DFT results

BaVNiAs2 (space group I-4m2), Cu substituting for Ni, 1 in 5 by PBEsol -> D(E) averaged from about 0.4 eV below to about 0.4 eV above E_F 0.541 states/eV per atom, DOS spin polarization near E_F 40.25 %, net spin magnetization integrated over the cell 5.852 μB, largest local spin magnetic moment μ_spin 1.175 μB
tetragonal Pb3Sn2S3Se2(110) surface (space group I4mm), t_film = 11.8 Å by HISS -> EA 2.99 eV
monoclinic Ba4SnTe3S12 (space group Pm) by HSEsol (remark: doubtful: the result may have an error that comes from the set-up or the analysis) -> optical transition energy (median) 4.525 eV
rhombohedral CrCl3, two-dimensional (2D) nanosheet, 2 ML by LDA -> IP 6.62 eV